DFT results

Formula & System & Method & Remark & Result \\
\hline
sinoite (Si2N2O) & copper replacing silicon (CuSi), charge -2, spin 1/2, about C1 symmetry, nucleus: N with 2 Si at 1.65 Å and 1 Cu at 1.96 Å, 1.96 Å from the atom with the most spin & r²SCAN on HSE06 geometries & - & quadrupole coupling eQVzz/h of ¹⁴N -1.61 MHz; net spin on the atom (in its Voronoi cell) 0.079 electrons \\
non-crystalline SiO2 carrying 4.1 OH per nm² of surface & N atom (in a molecule with no bond to the surface; bonded to H, N and C) of intact adsorbed benzotriazole, at a coverage of 0.69/nm² & r²SCAN ΔSCF on r²SCAN+rVV10 geometries & its lab check passed, but had no case like this; one small patch, and a learned potential made the glass; the surface is metastable, as it has a lower form & core-level N 1s binding energy (from the vacuum level of the adsorbate-free surface, calibrated to one measured line) 407.00 eV \\
wurtzite AlN doped with 33.3% La on the cation sites & (0001)-oriented film at -3% biaxial strain, single Al32La16N48 special quasirandom structure, monodomain & r²SCAN+rVV10 & not checked against measurements & piezoelectric constant e31 -0.91 C/m²; piezoelectric constant e15 -0.93 C/m²; piezoelectric constant e31,f of a clamped film -1.06 C/m² \\
a single Ru adatom at an A step (with a square microfacet), with Mg in every third site of its edge, of Ru(0001) & - & transition-state theory on PBEsol & the same calculation in r2SCAN+rVV10 missed its lab check on barriers; the adatom is metastable, as it's lower once it enters or rearranges the surface; the added element's arrangement is assumed; the prefactor is assumed, and may be tenfold off & rate per path of descending the step by exchange (25 °C) 1900 s⁻¹; rate per path of descending the step by exchange (100 °C) 130000 s⁻¹; rate per path of descending the step by exchange (250 °C) 1.7e+07 s⁻¹; rate per path of descending the step by exchange (400 °C) 2.6e+08 s⁻¹ \\
amorphous HfO2 sandwiched between W(110) electrodes with 6.2 additional O atoms/nm² & W atom (bonded to 1 O at 2.05 Å and 6 W at 2.51 to 3.00 Å; 0.4 Å into the electrode from the electrode's outer plane) in a stack & r2SCAN & one small model of the interface; the stack has a lower, rebuilt form & Bader charge of W (ground state) 0.17 e \\
non-crystalline HfO2 with 6.7 surface OH groups per square nanometer & reaction O-H* + Hf(OtBu)4 → O-Hf(OtBu)3* + tBuOH (Hf(OtBu)4 = tetrakis(tert-butoxo)hafnium) at a full inhibitor layer of acetylacetone (enol) (bound by Hacac + OH* → C5H7O2* + H2O; 3.3 per nm²), less one molecule per cell,, in-plane cell area 1.19 nm² & ωB97M-V//r²SCAN+rVV10 & not checked against measurements; a surface atom is drawn up, over an unknown barrier; an unconfirmed saddle; one patch of a glass that a learned potential made & transition-state energy (relative to the separated reactants) 0.99 eV; shift of the transition-state energy by the inhibitor (inhibited less uninhibited surface, each at its best site) 3.12 eV \\
OH on Se's site in free-standing monolayer 1T-ZrSe2 & - & HSE06 & such values missed their lab check & transition level above valence band (+1/-1) 0.92 eV; transition level below conduction band (+1/-1) 0.29 eV; transition level relative to the vacuum level (+1/-1) -5.26 eV \\
bare AlN(10-10) & surface Al atom (bonded to 3 N, and to C of the adsorbate; 0.1 Å above the adsorbate-free surface's top heavy atom) beside intact adsorbed GaMe3, coverage 1.08 per nm² & PBEsol ΔSCF on r²SCAN+rVV10 geometries & its lab check passed, but had no case like this; partly dissociated, with a bond stretched by over 18%; its calibration, in a metal, may not carry over; at best metastable, as a reacted form is lower & core-level Al 2p3/2 binding energy (from the vacuum level of the adsorbate-free surface, calibrated to one measured line) 77.50 eV \\
a-HfO2-coated a-Al2O3 & Al atom (bonded to 5 O at 1.81 to 1.92 Å; 0.5 Å into the amorphous Al2O3 from the interface) in a stack & HSE06 ΔSCF & atoms' shifts narrowly missed their lab check; one small model of the interface; the frozen core made Al's shifts 12% off in test molecules & core-level Al 2p binding-energy shift (relative to the mean line inside the amorphous Al2O3) -0.10 eV \\
gas-phase reaction Zr(NMe2)(OiPr)3 → Zr(OiPr)3 + NMe2 & - & a collision-limit estimate on ωB97M-V//PBE0-D3(BJ) & not checked against measurements & log10 of an upper bound on the high-pressure rate constant in s⁻¹ (200 °C) -18.6; log10 of an upper bound on the high-pressure rate constant in s⁻¹ (300 °C) -11.7; log10 of an upper bound on the high-pressure rate constant in s⁻¹ (400 °C) -6.9 \\
the reaction C2H5* → C2H4* + H* on Si-terminated TaSi2(10-12) & - & RPBE//rev-vdW-DF2 & not checked against measurements & reaction energy (each species adsorbed separately) 0.50 eV \\
the gas-phase dissociative electron attachment e⁻ + OAc → CH3CO⁻ + O & parent molecule: the neutral radical of the acetato ligand & ωB97M-V//ωB97X-D3(BJ) & not checked against measurements & thermochemical threshold energy at 0 K 3.98 eV \\